Simulation summary

[r²SCAN+D3(BJ)] ThOHBr (R-3m): formation energy = -2.54 eV/atom
[r²SCAN] AuInTe2 (#1), -0.8% biaxial strain in the (001) plane (remark: without LO-TO splitting): highest zone-center phonon = 192 cm-1
[PBEsol] NaAgGa2O4 (#166), 2 + 2 superlattice: volume = 12.1 Å³/atom
[PBEsol] Li4AgAu3Te4 (#12) (remark: without LO-TO splitting): highest zone-center phonon = 301 cm-1
[HISS+SOC] TaW2 (Cmmm): density of states within about 0.2 eV of the Fermi level = 0.384 states/eV per atom
[r²SCAN] CuZn3Te4 (#215) (remark: without LO-TO splitting): highest zone-center phonon = 180 cm-1
[mBEEF] BaCaBiSbO6 (R3): formation energy = -2.24 eV/atom
[PET-MAD-S 1.6 (machine-learned potential)] ordered MoS1.75Te0.25 (#160) (remark: without LO-TO splitting): highest zone-center phonon = 445 cm-1
[r²SCAN] TiVCo2Bi2 (#115) (remark: doubtful): lowest optical phonon at the zone centre (negative if imaginary) = 54.16 cm⁻¹
[r²SCAN] SiC (I212121), -1% biaxial strain in the (001) plane: lattice constant a = 4.334 Å, lattice constant b = 4.432 Å, lattice constant c = 9.031 Å, density = 3.071 g/cm³, mean distance to the nearest neighbour = 1.792 Å, shortest distance from Si to its first shell of neighbours = 1.919 Å [experimental value: unstrained SiC (hexagonal, P63mc): density 3.17 g/cm³ (single crystal, specific gravity)]
[rVV10] trifluorosilane (#36): lowest optical phonon at the zone centre (negative if imaginary) = 37.95 cm⁻¹
[r²SCAN] ZnSbP (#1): calculated band gap = 0.00 eV
[SG4] V7Ir (#139): formation energy = -0.28 eV/atom
[r²SCAN] SrCaRh4Sn4 (#65), +3% uniaxial strain along [001], other dimensions held: density of states within about 0.2 eV of the Fermi level = 0.441 states/eV per atom, energy relative to the unstrained cell = 9.154 meV/atom, uniaxial stress, positive in tension = 3.881 GPa
[r²SCAN+D3(BJ)-ATM] Mg3ZnSeTe3 (#160): volume = 30.1 Å³/atom
[SevenNet-l3i5 (machine-learned potential)] SrTa2S5O (#8), -1% uniaxial strain along [001]: energy relative to the unstrained cell = 0.235 meV/atom, uniaxial stress, positive in tension = -0.323 GPa
[PBEsol] Hf2PbSiO8 (Cmm2) (remark: without LO-TO splitting): highest zone-center phonon = 782 cm-1
[MACE-MPA-0 (machine-learned potential)] TiAg2 (#191) (remark: without LO-TO splitting): highest zone-center phonon = 183 cm-1
[PBEsol] Cu2Sb-type manganese aluminum germanide (#129), at 5 GPa (remark: without LO-TO splitting): highest zone-center phonon = 356 cm-1
[r²SCAN] Sc6Lu2InS3 (#12): density = 5.201 g/cm³, mean distance to the nearest neighbour = 2.726 Å, lattice constant a = 6.029 Å, lattice constant b = 10.45 Å, lattice constant c = 8.661 Å, β of the conventional cell = 103.7 °
[HSE06] TaPd2 (#71) (remark: doubtful: the average over energy may be far from the value at the Fermi level itself, and can even change the other way): density of states within about 0.2 eV of the Fermi level = 0.454 states/eV per atom
[OFR2] SrHfPt2 (P4/mmm): density of states within about 0.2 eV of the Fermi level = 0.540 states/eV per atom, mean Fermi velocity = 5.078 10⁵ m/s
[PET-OMAD-S+D3(BJ) (machine-learned potential)] NaPt2Te3 (#166) (remark: doubtful: it relaxed to a cell whose proportions differ from the given one's by over 8%): bulk modulus = 50 GPa
[PET-OMAD-S (machine-learned potential)] LaScPS (#160): elastic constant C44 = 68.96 GPa, Poisson's ratio (Hill average) = 0.284, longitudinal speed of sound in a polycrystal = 5.598 km/s, transverse speed of sound in a polycrystal = 3.073 km/s, elastic Debye temperature = 367.1 K